First-principles data

CdGeS2 [No. 140] / PBE / density of states at the Fermi level 0.363 states/eV per atom
Pb2BiVO6 [No. 123] / PBEsol (remark: not the ground state) / density of states at the Fermi level 0.172 states/eV per atom / spin polarisation near the Fermi level 67.80 % / largest spin moment on one atom 0.699 μB
WAsI [No. 187], at 1 GPa / LDA / density of states at the Fermi level 0.763 states/eV per atom
TaV2MoCN3 [P3m1] / LDA (VWN) / density of states at the Fermi level 0.273 states/eV per atom
BaSrNb2O6 [No. 123] / LDA / density of states at the Fermi level 0.237 states/eV per atom
Pb2TiRuO6 [No. 87] / r2SCAN / density of states at the Fermi level 0.242 states/eV per atom / spin polarisation near the Fermi level -100 % / largest spin moment on one atom 1.111 μB
zinc-blende tantalum(IV) carbide / LAK / density of states at the Fermi level 0.301 states/eV per atom / mean Fermi velocity 7.954 10⁵ m/s
CSi3 [No. 115] / PBEsol / density of states at the Fermi level 0.140 states/eV per atom
ZnFeO2 [P4/mmm] / PW91 / density of states at the Fermi level 0.611 states/eV per atom / mean Fermi velocity 2.111 10⁵ m/s / spin polarisation near the Fermi level -95.28 % / largest spin moment on one atom 3.517 μB
C15 TiCo2, -1.5% uniaxial strain along [001] / PBEsol / density of states at the Fermi level 1.448 states/eV per atom / energy relative to the unstrained cell 2.417 meV/atom / uniaxial stress, positive in tension -3.948 GPa
WSeTe [No. 156], at 2 GPa / r²SCAN+rVV10 / density of states at the Fermi level 0.251 states/eV per atom / mean Fermi velocity 3.715 10⁵ m/s
θ-tantalum(III) nitride [No. 187] / PBEsol / density of states at the Fermi level 0.034 states/eV per atom
tantalum(IV) selenide, isolated sheet, on the lattice of TaS2 / LDA / density of states at the Fermi level 0.731 states/eV per atom
ReSSe [P-3m1] / LDA / density of states at the Fermi level 0.614 states/eV per atom
PbSiGe2 [No. 156], +2.4% shear strain between [11-20] and [1-100] / PBEsol / density of states at the Fermi level 0.143 states/eV per atom / energy relative to the unstrained cell 1.330 meV/atom / shear stress 0.705 GPa
Zr3S [R-3c] / PBE / density of states at the Fermi level 0.573 states/eV per atom
RuAg2 [No. 225] / PBE / density of states at the Fermi level 0.463 states/eV per atom / spin polarisation near the Fermi level -45.25 % / largest spin moment on one atom 1.715 μB
Si2GeC [P63mc] / GFN1-xTB (tight binding) / density of states at the Fermi level 0.054 states/eV per atom
Co2ZrTi2 [I4/mmm] / PBEsol / density of states at the Fermi level 1.379 states/eV per atom
NbMoSe3Te [P3m1] / PBE+D3(BJ) / density of states at the Fermi level 0.889 states/eV per atom
Fe5Co2Ni3 [No. 123] / rev-vdW-DF2 / density of states at the Fermi level 0.918 states/eV per atom / spin polarisation near the Fermi level -60.89 % / largest spin moment on one atom 2.627 μB
CaZrC4 [No. 2], +3.6% biaxial strain in the (001) plane / r2SCAN / density of states at the Fermi level 0.265 states/eV per atom / energy relative to the unstrained cell 14.78 meV/atom / mean in-plane stress, positive in tension 4.940 GPa
PbFe2SnO6 [No. 123] / PBEsol (remark: doubtful) / density of states at the Fermi level 0.385 states/eV per atom / spin polarisation near the Fermi level 11.25 %
PbAlSiH [P3m1] / rVV10 / density of states at the Fermi level 0.132 states/eV per atom
MgAl7 [R-3m], on the lattice of GaAl7 / PBE+D3 / density of states at the Fermi level 0.358 states/eV per atom
TiTa [No. 65], +0.5% biaxial strain in the (010) plane / LDA / density of states at the Fermi level 1.862 states/eV per atom / mean Fermi velocity 3.440 10⁵ m/s
Ba2AsVO6 [No. 6], on the lattice of Ba2SbVO6 / PBEsol / density of states at the Fermi level 0.202 states/eV per atom / spin polarisation near the Fermi level 74.58 %
Pd4FePt3 [No. 139] / PBEsol (remark: doubtful) / density of states at the Fermi level 1.280 states/eV per atom / spin polarisation near the Fermi level -18.92 %
Pb2CGe [No. 160] / revPBE / density of states at the Fermi level 0.286 states/eV per atom
Pb6PAs3 [R-3m], +1% biaxial strain in the (0001) plane / PBE (remark: doubtful: the k-mesh, or the interpolation on it, may be too coarse) / density of states at the Fermi level 0.164 states/eV per atom
awaruite (Ni3Fe) / LDA / density of states at the Fermi level 0.798 states/eV per atom / mean Fermi velocity 2.978 10⁵ m/s / spin polarisation near the Fermi level -61.64 % / largest spin moment on one atom 2.829 μB; vs lab value: ordered moment = 3 μB (for Fe, ordered alloy, approximate value, neutron scattering)
Mo2ZrSe6, isolated sheet, on the lattice of Hf2ZrSe6 / r2SCAN / density of states at the Fermi level 0.343 states/eV per atom